First-principles data

## AlGaBi2O8 in Immm
r2SCAN+rVV10 results
ΔH_mix relative to GaBiO4 (Cmmm) and AlBiO4 (Cmmm): 1.541 meV atom⁻¹